First-principles data

With r2SCAN+D3(BJ), we obtain for CsKCd₂OSe₂ (Cm, monoclinic) a formation energy of -1.2 eV/atom.
With r²SCAN, we obtain for SrMg₂P₂ (P3̄m1, trigonal) an elastic constant C33 of 109.6 GPa, an elastic constant C44 of 49.32 GPa, a Poisson's ratio (Hill average) of 0.194, a longitudinal speed of sound in a polycrystal of 6.475 km/s, a transverse speed of sound in a polycrystal of 3.989 km/s and an elastic Debye temperature of 459.6 K.
With r2SCAN+D3(BJ), we obtain for CsHO (Cmc2₁, orthorhombic) (-3% biaxial strain in the (001) plane) (remark: without LO-TO splitting) a highest zone-center phonon of 3592 cm-1.
With LDA, we obtain for BaHfN₂ (I4̄2d, tetragonal) a formation energy of -1.6 eV/atom.
With WC, we obtain for Pd8CuAu (Cmmm) a density of states within about 0.4 eV of the Fermi level of 1.441 states/eV per atom.
Calculations on Ga₃AlP₂As₂ (Pmm2, orthorhombic) with AK13 yield a calculated smallest direct gap of 2.276 eV.
Calculations on Y₃PtZn₂ (P3̄m1, trigonal) with GGA-PBEsol yield a volume of 21 Å³/atom.
Calculations on MgAs2O6 (P-31m) with AM05 yield a volume of 10 Å³/atom.
With PET-OMAD-S (machine-learned potential), we obtain for Cr3Ge (Pm-3n) (-3% biaxial strain in the (001) plane, other dimensions held) an energy relative to the unstrained cell of 40.94 meV/atom and a mean in-plane stress, positive in tension of -20.40 GPa.
Calculations on Sc3AlN4 (R-3m) with GGA-PBEsol yield a lattice constant a of 3.097 Å, a lattice constant c of 30.16 Å, a density of 4.333 g/cm³, a mean distance to the nearest neighbour of 2.174 Å, a shortest distance from Sc to its first shell of neighbours of 2.209 Å and a longest distance from Sc to its first shell of neighbours of 2.213 Å.
With TM, we obtain for MgHfF₆ (Fm3̄m, cubic) a volume of 16 Å³/atom.
Calculations on Ga6BAs7 (R3m) (on the lattice of Al6BAs7) with GGA-PBEsol yield a lowest optical phonon at the zone centre (negative if imaginary) of 35.88 cm⁻¹.
With GGA-PBEsol, we obtain for Rb₃RhH₆ (Fm3̄m, cubic) an electron effective mass of 0.53 m_e.
Calculations on CdIn₄P₄Se (R3m, rhombohedral) with r2SCAN+D3(BJ)-ATM yield an electron effective mass of 0.08 m_e.
With GGA-PBEsol, we obtain for YInSc₂Al₂N₆ (Cm, monoclinic) a lowest optical phonon at the zone centre (negative if imaginary) of 132.3 cm⁻¹, a mean electronic relative permittivity of 8.554 and a long-wavelength refractive index (mean over directions) of 2.925.
With GGA-PBEsol, we obtain for HfNbSn (I4mm, tetragonal) a formation energy of -0.3 eV/atom.